Calculated properties

## AgPb2US5 (space group Cmc2_1)
r2SCAN+rVV10 results
maximum spin moment within an atomic sphere: 1.21 Bohr magnetons
energy change from the most favourable altermagnetic order to the most favourable competing order: -6.2 meV per magnetic atom